[r2SCAN meta-GGA] FeCoNiAl (F-43m), Ru substituting for Co, 1 in 8: substitutional energy = -0.01 eV
[PET-OMat-S (machine-learned potential)] Ca3Al2Ge4 (C2/m): mean atomic volume = 22.6 Å³/atom
[DFT-LDA] MgZr4Zn (P4/mmm), Hf substituting for Zr (next to 4 Mg and 8 Zr), 1 in 16 (remark: doubtful: it includes the strain energy of another functional's geometry): substitutional energy = 0.13 eV
[r²SCAN-L] ordered Sr0.5Ca0.5N2 (#5), barium incorporated on the strontium sublattice, sublattice concentration 1/4: density of electronic states g(E) within roughly 0.4 eV on either side of the Fermi level = 0.471 states/eV per atom